DFT results

With PBEsol, we obtain for La2Y3ScTe6 (C2/m) a lattice constant a of 18.94 Å, a lattice constant b of 4.309 Å, a lattice constant c of 8.760 Å and a β of the conventional cell of 103.3 °.

With PBEsol+D3(BJ), we obtain for BiInAg(110) (F-43m) (12.0 Å film) a work function of 4.28 eV.

With r2SCAN+rVV10, we obtain for a neutral V_{Mo} center (next to 8 Nb) in Mo5Nb7 (Cmmm) (24-atom cell, Mo-rich) a formation energy of 3.25 eV.

With r2SCAN, we obtain for an In_{Ge} center in Ta2GeO6 (Cc) (1 in 4) a net spin moment of the cell of 1 μB.

Calculations on an In_{Cd} center in ordered Cs0.5Rb0.5CdSb (P4mm) (1 in 8) with r2SCAN yield a density of states within about 0.4 eV of the Fermi level of 0.077 states/eV per atom.

Calculations on SnIn2Ni5 (Cmmm) with HSE03 (remark: doubtful: it includes the strain energy of another functional's geometry) yield an energy of mixing from Ni5In3 and Ni5Sn3 in the Cmmm structure of -11.38 meV/atom.

With HSE06, we obtain for Ag5Se(10-10) (P-62m) (13.1 Å film) a calculated band gap of 0.00 eV.

Calculations on a P_{N} center (3-fold site) in Hf3BaN4 (P6_3/mmc) (1 in 24) with PBEsol yield a substitution energy of 2.26 eV.

With r2SCAN, we obtain for AgCuAu2S8 (P2) a volume of 19.9 Å³/atom.

Calculations on Pd12W(001) (Im-3) (11.0 Å film) with vdW-DF3-opt2 (remark: doubtful: it includes the strain energy of another functional's geometry) yield a surface energy of 2.05 J/m2.

With HSE06, we obtain for a W_{V} center (site 2 of 4) in AlV8Nb3 (P3m1) (1 in 24) a substitution energy of 0.12 eV.

In the lab, Ti (hcp, P63/mmc) shows a work function of 4.33 eV. With r2SCAN+rVV10, we obtain for omega-phase Ti(10-11) (11.4 Å film) a work function of 4.11 eV.

Calculations on Cu7Ag2(11-20) (R-3) (4.6 Å film) with PBEsol (remark: doubtful: the k-mesh, or the interpolation on it, may be too coarse) yield a work function of 4.60 eV.

Calculations on NiFe3Mn(11-20) (R3m) (7.3 Å film) with r2SCAN (remark: doubtful: it includes the strain energy of another functional's geometry) yield a surface energy of 1.64 J/m2.

With MACE-MPA-0 (machine-learned potential), we obtain for ScY5As3Te3 (Cm) a transverse speed of sound in a polycrystal of 2.660 km/s and an elastic Debye temperature of 295.2 K.

Calculations on MoNbSi(10-10) (P-62m) (11.9 Å film) with PET-OMat-S (machine-learned potential) yield a surface energy of 2.49 J/m2.